| crystal | case | functional | remark | result |
|---|---|---|---|---|
| inward migration of N at the NbSi<sub>2</sub>(10-12) surface with Si termination | most weakly bound N adatom at a coverage of 4.9 atoms/nm² (5 per cell), the rest remaining adsorbed, from its most stable surface site to its most stable subsurface site within 2.15 Å of the surface | r2SCAN+rVV10 on rescaled rev-vdW-DF2 geometries | not checked against measurements | overall barrier height excluding zero-point energy 1.35 eV |
| SiH<sub>3</sub>N(CH<sub>3</sub>)<sub>2</sub> on the Si-terminated TiSi<sub>2</sub>(111) slab (Strukturbericht C54, initial Ti adatom density 17.6 per nm²) | A = 1.36 nm² | rev-vdW-DF2 | the program warned about an electronic state; an adsorbed state may be short-lived; it may split as it lands | minimum adsorbate–surface N–Ti distance 2.15 Å; minimum adsorbate–surface Si–Ti distance 2.59 Å; minimum adsorbate–surface H–Ti distance 1.97 Å; d<sub>max</sub>(C-N) within the adsorbate 1.47 Å; N–Si bond length in the adsorbate 1.93 Å; d<sub>max</sub>(Si-H) within the adsorbate 1.81 Å |